Calculated properties

Calculations on an O atom (bonded to 2 In and 1 Zn; 3.50 Å from the defect) at an O vacancy holding one H (charge +1; as H on metal; the missing O was bonded to 1 In, 1 Ga and 1 Zn; nearest metals Ga at 1.5 Å, Zn at 2.4 Å, In at 3.3 Å, Zn at 3.4 Å and Zn at 3.4 Å) in low-density a-InGaZnO₄ (ρ = 5.24 g/cm³) with HSE06 on r2SCAN geometries (remark: such values missed their lab check; a learned potential made the glass) yield a quadrupole coupling C_Q of ¹⁷O of 4.65 MHz.